Simulation summary

r2SCAN+U run on FeMn2LiO4 (Pmn21, orthorhombic) finished: energy of formation = -1.96 eV/atom
r²SCAN run on Pb3Lu5 (P63/mcm, hexagonal) finished: volume = 27.0 Å³/atom